TPSS predicts that Ir3Ag2Cu2 (I4mm) has a density of states N(E) averaged over approximately EF ± 0.2 eV of 0.709 states/eV per atom. HSE06 gives Ir₃Co₄ (#160) (-2% uniaxial strain parallel to [11̄00]) a density of states N(E) averaged over approximately EF ± 0.2 eV of 0.420 states/eV per atom, a spin polarisation of the electronic states near the Fermi level of -1.43 % and a maximum site-projected spin moment of 2.236 μ_B. r2SCAN gives FeCoPt₂Ni₂ (#187) (at a pressure of 4 GPa) a density of states N(E) averaged over approximately EF ± 0.2 eV of 0.645 states/eV per atom, a spin polarisation of the electronic states near the Fermi level of -57.11 % and a maximum site-projected spin moment of 3.207 μ_B. HSE06 predicts that Ta₄RhSi (#97) has a density of states N(E) averaged over approximately EF ± 0.2 eV of 0.674 states/eV per atom, a VRH shear modulus G of 92.31 GPa, a Hill-averaged Young's modulus of 245.1 GPa, an elastic modulus C11 of 336.0 GPa, an elastic modulus C12 of 215.3 GPa and an elastic modulus C13 of 162.6 GPa. rev-vdW-DF2 gives RhCuZn₄ (#12) a density of states N(E) averaged over approximately EF ± 0.2 eV of 0.337 states/eV per atom. vdW-DF3-opt1 gives 2H-niobium(IV) selenide (#194) (-1% uniaxial strain parallel to [112̄0]) a density of states N(E) averaged over approximately EF ± 0.2 eV of 0.953 states/eV per atom, an energy relative to the unstrained structure of 0.853 meV/atom and an axial stress under uniaxial loading (tensile positive) of -1.282 GPa. PBEsol predicts that TaMo₃ (#71) has a density of states N(E) averaged over approximately EF ± 0.2 eV of 0.460 states/eV per atom. r2SCAN gives Ru₂CuAl₆ (#12) (+1.2% uniaxial strain parallel to [100]) a density of states N(E) averaged over approximately EF ± 0.2 eV of 0.191 states/eV per atom, an energy relative to the unstrained structure of 1.202 meV/atom and an axial stress under uniaxial loading (tensile positive) of 2.370 GPa.